Within PBEsol, Fe [Im-3m] (in tension along [111], other stresses relaxed) is found to have a magnetic moment (per 1-atom cell, at 12.5% tensile strain) of 2.24 μB, a magnetic moment (per 1-atom cell, at 15% tensile strain) of 2.26 μB, a magnetic moment (per 1-atom cell, at 17.5% tensile strain) of 2.27 μB, a magnetic moment (per 1-atom cell, at 20% tensile strain) of 2.29 μB and a magnetic moment (per 1-atom cell, at 22.5% tensile strain) of 2.3 μB.